According to r2SCAN+rVV10, KLiTe in P63/mmc has a mass per unit volume of 3.15 g cm⁻³ and a cohesive energy of the solid of 2.90 eV atom⁻¹.
At the rev-vdW-DF2 level, BaAlSi in P-6m2 shows an average volume per atom of 27 A^3/atom.
According to r2SCAN+rVV10, from the Fermi surface, Ni4Bi13I6 in Immm has an average plasma frequency of 2.43 eV.
According to r²SCAN, the potassium copper zirconium telluride KCuZrTe3 in Cmcm has a mass per unit volume of 5.35 g cm⁻³, an energy relative to the most stable decomposition products of -33 meV per atom and a cohesive energy of the solid of 3.83 eV atom⁻¹.
According to HSE06+D3, thallium dilead pentabromide in I4/mcm has a magnetic moment per atom of 0.0 μB/atom.
According to r²SCAN, the holmium zirconium oxide HoZrO3 in Pnma has a mass per unit volume of 8.01 g cm⁻³ and an energy relative to the most stable decomposition products of 222 meV per atom.
According to r2SCAN+rVV10, β-tin(II) selenide in Cmcm has a calculated electronic band gap of 0.3 eV. In the lab, SnSe (orthorhombic distorted rocksalt) shows a band gap of 0.9 eV.
According to r2SCAN+rVV10, potassium aurate(III) in Pmmm has a magnetic moment per atom of 0.0 μB/atom.
At the PBEsol level, the yttrium zirconium selenide YZrSe2 in R-3m shows an average volume per atom of 21 A^3/atom.
According to r²SCAN, BeCN2 in Cmc21 has a ΔHf of -0.6 eV atom⁻¹.
According to r2SCAN+rVV10 with independent particles and HSE06's gap, where absorption reaches 1 per μm, InSnBr3 in Cmcm (remark: by direct transitions alone, 0.29 eV above the indirect gap) has a photon energy at α = 1 × 10⁴ cm⁻¹ of 2.53 eV.
At the HSE06 level, InGa2P4H3 in Cmc21 shows a calculated electronic band gap of 2.2 eV.